Calculated properties

A surface Cu atom (bonded to 2 O, and to C and Mo of the adsorbate; 0.8 Å below the adsorbate-free surface's top heavy atom) beside intact adsorbed Mo(CO)6 on clean Cu2O(111) (coverage 0.81 per nm²) was studied in HSE06 ΔSCF on r2SCAN+rVV10 geometries (remark: its lab check passed, but had no case like this; another termination may be more stable; the surface is metastable, as it has a lower form; partly dissociated, with a bond stretched by over 18%; includes a rearrangement of the slab; a bond of the surface opens; less sure for a transition metal in a compound), where its Cu 2p3/2 relative binding energy (substrate line set to zero) equals 0.20 eV.